silicon (100) surface in the 2×1 reconstruction with one hydrogen atom bonded to each dimer atom, C atom (in C5H7NiO2; bonded to O and 2 C; one of 2 alike) of the adsorbed product of the step Si-H* + Ni(acac)2 → Si-Ni(acac)* + Hacac, coverage 0.85 per nm²
functional: HSE06 ΔSCF on r2SCAN+rVV10 geometries
remark: its lab check passed, but had no case like this; the product may have lower forms; less sure, as electrons probably drifted into a level that the hole pulls down
C 1s binding energy (referenced to the vacuum level of the adsorbate-free surface, calibrated to one measured line): 291.06 eV

CH₃CH(CH₃)NC(CH₂)NC(CH₃)CH₃ on η2-CuAl(001), Al/Cu termination, axes chosen so that b < c < a
functional: r2SCAN+rVV10//rev-vdW-DF2
remark: the same calculation in rev-vdW-DF2 missed its lab check
formation energy w.r.t. CH₄(g) + NH₃(g) + H₂(g): 6.92 eV

bare α-Al2O3(0001), Cl atom (bonded to Ta; Cl-Ta 2.36 Å) of intact adsorbed TaCl5, coverage 0.73 per nm²
functional: PBEsol ΔSCF on r2SCAN+rVV10 geometries
remark: not checked against measurements
Cl 2p3/2 core-level shift vs. the mean of the 5 Cl atoms bonded to Ta in gas-phase TaCl₅: -2.50 eV

β-Si3N4 (space group P63/m), Ti on Si's site next to interstitial H, in its lowest form at each charge
functional: hybrid DFT (HSE06)
remark: not checked against measurements
shift of the defect formation energy on -1.5% hydrostatic volume change, q = +1, Fermi level pinned at the valence band maximum: 212 meV
shift of the defect formation energy on +1.5% hydrostatic volume change, q = +1, Fermi level pinned at the valence band maximum: -209 meV
change in defect formation energy at -2% biaxial strain in the (001) plane for charge state +1, with the Fermi level at the VBM: 373 meV
change in defect formation energy at +2% biaxial strain in the (001) plane for charge state +1, with the Fermi level at the VBM: -444 meV
formation energy at -1% strain under [100] uniaxial stress relative to the unstrained crystal, charge state +1, energetically most favourable orientation, Fermi level at the valence band maximum: 42 meV
formation energy at +1% strain under [100] uniaxial stress relative to the unstrained crystal, charge state +1, energetically most favourable orientation, Fermi level at the valence band maximum: -90 meV

Si–N bond cleavage by H₃PO₄ together with H₃O⁺ in the silicon nitride cluster model Si(NHSiH₃)(NH₂)₂-NH₂ in aqueous solution, 3 further explicit waters, etchant at 1 mol/L, its parts already together, associative path
functional: ωB97M-V/C-PCM//B3LYP-D4
remark: this method missed its lab check; the change with temperature is unreliable; ωB97M-V's Si-N barriers are far below those from measured etch rates
log10 k (Eyring, per bond, k in s⁻¹, 80 °C, 1 M preassociated etchant): 8.6
log10 k (Eyring, per bond, k in s⁻¹, 160 °C, 1 M preassociated etchant): 9.6

SiC (space group P6₃mc, hexagonal), Si-site Ta at an a-type TED, 4H polytype, Burgers vector 1/3⟨11-20⟩, line along [0001], glide plane (1-100), lowest core structure found, one defect per 10.1 Å of line
functional: DFT (r2SCAN)
remark: this method missed its lab check in Si; may not be converged with the cell's size; a better reconstructed core would probably bind less
defect–dislocation binding energy at E_F = E_V + 0.69 eV, positive for attraction: 3.10 eV
defect–dislocation binding energy at E_F = E_V + 1.38 eV, positive for attraction: 3.63 eV

single V adatom on clean GaN(101̄0)
functional: HSE06//r2SCAN+rVV10
remark: the same calculation in r2SCAN+rVV10 missed its lab check on barriers; the adatom is metastable, as it's lower once it enters or rearranges the surface; assumes that the spin changes freely along the path; functionals disagree on its spin
E_a for hopping along the fast-diffusion direction: 0.359 eV
E_d (hopping, second easiest direction): 1.867 eV

W (space group Im3̄m, cubic), random distribution of Ar on the W sublattice, 6.0 per 100 lattice sites, atoms at rest, averaged over directions
functional: r2SCAN + Kubo-Greenwood on PBEsol geometries
remark: spin-orbit coupling, which is left out, would probably raise it
electrical resistivity in the T → 0 limit: 78.4 μΩ·cm
ρ_res/c (c = defect concentration): 13 μΩ cm per % of sites

amorphous silicon oxycarbide with 9% C and no H (modelled as Si42C10O64), reaction Si-O + HBr → Si-Br + H-O of one molecule with one Si-O bond, at one 1.63 Å bond picked as typical, with the attacked Si bonded to 4 O, and the leaving O to 2 Si at an angle of 134° to the bond, at the transition state
functional: r2SCAN+rVV10
remark: the glass is a bond-switching model; the attacked bond doesn't fully break
QTAIM charge of the attacked Si center: 3.17 e
Bader charge of the leaving oxygen: -1.55 e
AIM charge on the bromine atom from the reactant molecule: -0.63 e
transferred-H Bader charge: 0.64 e

the gas-phase dissociative ionization e⁻ + CrCp(CO)(NO) → Cr(CO)(NO) + Cp⁺ + 2 e⁻
functional: r2SCAN-D4//ωB97X-D3(BJ)
remark: not checked against measurements
0 K thermochemical limit for the reaction: 12.03 eV

O vacancy near the interface in HfO₂/SiO₂/Si(001), 3.6 Å into the amorphous HfO2 from interface 3, the second interface of SiO2 with HfO2, at a site bonded to 3 Hf
functional: HISS
remark: one site in one model; a metastable level in HSE06; not converged with the cell's size; a lower structure may be missing; the same calculation in HSE06 missed its lab check
ε(+2/+1) − E_VBM, Si: 0.71 eV

hexagonal La2O3 (space group P-3m1), Si on La's site next to interstitial O, charge +2, spin 1/2, about Cs symmetry, nucleus: La with 8 O at 2.31 to 3.20 Å, 2.59 Å from the atom with the most spin, mean of 2 alike
functional: DD-PBE0 on HSE06 geometries
remark: the isotropic part lacks core polarization
¹³⁹La Fermi contact hyperfine coupling: -5.33 MHz
anisotropic HF constant b of ¹³⁹La (defined by A∥ = a + 2b): 2.90 MHz

the reaction dmap* → CH3N(CH3)CH2C(CH3)O* + H* on Al-terminated NiAl(100), dmap: 1-dimethylamino-2-propoxide
functional: harmonic transition-state theory on rev-vdW-DF2
remark: this method missed its lab check on barriers; the barrier may be too low, as DFT didn't follow the whole path
log10 k_fwd (s⁻¹) at 200 °C: 5.2
log10 k_fwd (s⁻¹) at 300 °C: 6.6
log10 k_fwd (s⁻¹) at 400 °C: 7.6
log10 of the reverse rate coefficient in s⁻¹ per surface site at 300 °C, for unit coverages of the reacting species: 2.8

dangling-bond center on nitrogen bonded to two silicon atoms in the interfacial region of SiO₂ on Si₃N₄, 6.6 Å into the amorphous Si3N4 from interface 2, total charge 0, reaction: N-H → bare N + H on a nearby anion
functional: DFT (r2SCAN)
remark: one path at one site in one model; only H's modes are counted; not checked against measurements
change in forward barrier height due to zero-point energy, for hydrogen: -0.123 eV
ZPE correction to the forward barrier (D): -0.087 eV
ΔE_ZPE,rev (H): -0.137 eV
ΔZPE of the reverse barrier with deuterium: -0.097 eV
reaction-energy shift from zero-point motion for ¹H: 0.014 eV
reaction ZPE change, products minus reactants, with D: 0.010 eV

RhSi (space group Pnma, orthorhombic), Ir diffusion by exchange with a vacancy, on Rh's site, paired with a vacancy of Rh, axes b < a < c, rich limits set by the pure elements or spontaneous vacancies, ignoring other compounds
functional: PBEsol on r2SCAN geometries
remark: the same calculation in r2SCAN missed its lab check; diffusion in real samples may be far faster
Q with thermal equilibrium vacancies (Rh-rich limit): 5.77 eV
Q with thermal equilibrium vacancies (Si-rich limit): 4.00 eV

Y substituting for Hf at the (110) twin boundary in monoclinic HfO2, substituting on the most open Hf site, charge -1, one solute atom per 1.15 nm²
functional: DFT (r2SCAN)
remark: not checked against measurements; no finite-size charge correction
solute segregation energy, referenced to a substitutional site in bulk HfO₂ (negative values favour segregation): -0.10 eV